compound; case; method; remark; C_Q(¹⁷O) [MHz]
amorphous InGaZnO4 quenched at 270 K/ps; "O atom (bonded to 2 In, 1 Ga and 1 Zn; to 1 In, 1 Ga and 1 Zn without the defect; 3.95 Å from the defect) at interstitial H (charge +1; as a hydroxyl; nearest metals Zn at 2.4 Å, Zn at 2.6 Å, In at 2.7 Å, Ga at 3.0 Å and In at 3.0 Å)"; LAK on r²SCAN geometries; "such values missed their lab check; a learned potential made the glass; includes a lasting rearrangement of the glass"; 3.58